First-principles data

formula; functional; remark; result
amorphous Ge9Te21Se70; r2SCAN with HSE06's shift; "a learned potential made the glass; this method failed a lab check: Tauc gap, between like materials"; theoretical Eg (Tauc) 1.12 eV
amorphous (GeO2)0.5(TiO2)0.31(SiO2)0.19; r2SCAN with HSE06's shift; a learned potential made the glass; "theoretical Eg (Tauc) 4.70 eV; index of refraction at 633 nm 1.783"
amorphous Zr0.55Si0.37La0.08O1.401N0.372; r2SCAN with HSE06's shift; a learned potential made the glass; "theoretical Eg (Tauc) 3.98 eV; index of refraction at 633 nm 2.084"
amorphous Si0.85Al0.15O0.733N0.794; r2SCAN with HSE06's shift; a learned potential made the glass; "theoretical Eg (Tauc) 5.18 eV; index of refraction at 633 nm 1.823"
amorphous 39.9Al2O3·50.3SiO2·9.8MgO; r2SCAN with HSE06's shift; a learned potential made the glass; "theoretical Eg (Tauc) 5.82 eV; index of refraction at 633 nm 1.595"
amorphous Ta56Ti25Zr19 oxide; r2SCAN with HSE06's shift; a learned potential made the glass; "theoretical Eg (Tauc) 4.39 eV; index of refraction at 633 nm 2.190"
amorphous 88.3SiO2·6.1P2O5·5.6Li2O; r2SCAN with HSE06's shift; a learned potential made the glass; "theoretical Eg (Tauc) 7.57 eV; index of refraction at 633 nm 1.482"
amorphous Si59B24Zr17 oxynitride with 44% N; r2SCAN with HSE06's shift; a learned potential made the glass; "theoretical Eg (Tauc) 3.81 eV; index of refraction at 633 nm 1.864"
amorphous Hf0.65Y0.35O0.875N0.633; r2SCAN with HSE06's shift; a learned potential made the glass; "theoretical Eg (Tauc) 3.32 eV; index of refraction at 633 nm 2.361"
amorphous Zr0.75Hf0.25O1.687N0.209; r2SCAN with HSE06's shift; a learned potential made the glass; "theoretical Eg (Tauc) 4.10 eV; index of refraction at 633 nm 2.261"
amorphous Ge40As6Se54; r2SCAN with HSE06's shift; "a learned potential made the glass; this method failed a lab check: Tauc gap, between like materials"; theoretical Eg (Tauc) 1.13 eV
amorphous 80.2Al2O3·19.8HfO2; r2SCAN with HSE06's shift; a learned potential made the glass; "theoretical Eg (Tauc) 5.97 eV; index of refraction at 633 nm 1.724"
amorphous Ca0.4Si0.38Al0.22O0.857N0.422; r2SCAN with HSE06's shift; a learned potential made the glass; "theoretical Eg (Tauc) 4.98 eV; index of refraction at 633 nm 1.800"
amorphous 94Y2O3·6Nb2O5; r2SCAN with HSE06's shift; a learned potential made the glass; "theoretical Eg (Tauc) 4.56 eV; index of refraction at 633 nm 2.002"
amorphous Al58Lu29Si13 oxide; r2SCAN with HSE06's shift; a learned potential made the glass; "theoretical Eg (Tauc) 5.85 eV; index of refraction at 633 nm 1.732"
amorphous Hf67Y33 oxide; r2SCAN with HSE06's shift; a learned potential made the glass; "theoretical Eg (Tauc) 5.45 eV; index of refraction at 633 nm 2.062"
amorphous Ge14Sb20S66; r2SCAN with HSE06's shift; "a learned potential made the glass; this method failed a lab check: Tauc gap, between like materials"; theoretical Eg (Tauc) 2.22 eV
amorphous Ge28Sb40Te17S15; r2SCAN with HSE06's shift; "a learned potential made the glass; this method failed a lab check: Tauc gap, between like materials"; theoretical Eg (Tauc) 0.345 eV
amorphous 23.7Y2O3·20.1Al2O3·37.4ZrO2·18.7TiO2; r2SCAN with HSE06's shift; a learned potential made the glass; "theoretical Eg (Tauc) 4.49 eV; index of refraction at 633 nm 2.021"
amorphous (TiO2)0.61(ZrO2)0.39; r2SCAN with HSE06's shift; a learned potential made the glass; "theoretical Eg (Tauc) 4.17 eV; index of refraction at 633 nm 2.336"
amorphous Al59Si34Hf7 oxynitride with 46% N; r2SCAN with HSE06's shift; a learned potential made the glass; "theoretical Eg (Tauc) 4.56 eV; index of refraction at 633 nm 1.889"
amorphous Ge23Se46S31; r2SCAN with HSE06's shift; "a learned potential made the glass; this method failed a lab check: Tauc gap, between like materials"; theoretical Eg (Tauc) 2.07 eV
amorphous Si0.63Al0.37O0.833N0.655; r2SCAN with HSE06's shift; a learned potential made the glass; "theoretical Eg (Tauc) 5.16 eV; index of refraction at 633 nm 1.785"
amorphous 44.3HfO2·19.8Al2O3·35.9SiO2; r2SCAN with HSE06's shift; a learned potential made the glass; "theoretical Eg (Tauc) 5.94 eV; index of refraction at 633 nm 1.756"
amorphous Zr55Si26Nb19 oxide; r2SCAN with HSE06's shift; a learned potential made the glass; "theoretical Eg (Tauc) 4.47 eV; index of refraction at 633 nm 2.026"
amorphous Ge24As10Te42Se24; r2SCAN with HSE06's shift; "a learned potential made the glass; this method failed a lab check: Tauc gap, between like materials"; theoretical Eg (Tauc) 0.902 eV
amorphous 49.1HfO2·13.2Al2O3·12.6La2O3·25.2TiO2; r2SCAN with HSE06's shift; a learned potential made the glass; "theoretical Eg (Tauc) 4.44 eV; index of refraction at 633 nm 2.048"
amorphous 90.1HfO2·5.5Y2O3·4.4La2O3; r2SCAN with HSE06's shift; a learned potential made the glass; "theoretical Eg (Tauc) 5.51 eV; index of refraction at 633 nm 2.075"
amorphous Si22Te28Se23S27; r2SCAN with HSE06's shift; "a learned potential made the glass; this method failed a lab check: Tauc gap, between like materials"; theoretical Eg (Tauc) 1.18 eV
amorphous (Nb2O5)0.66(Ta2O5)0.34; r2SCAN with HSE06's shift; a learned potential made the glass; theoretical Eg (Tauc) 4.21 eV
amorphous Hf0.65Ba0.35O0.986N0.443; r2SCAN with HSE06's shift; a learned potential made the glass; "theoretical Eg (Tauc) 3.57 eV; index of refraction at 633 nm 2.145"
amorphous 75.4Al2O3·24.6MgO; r2SCAN with HSE06's shift; a learned potential made the glass; "theoretical Eg (Tauc) 5.34 eV; index of refraction at 633 nm 1.672"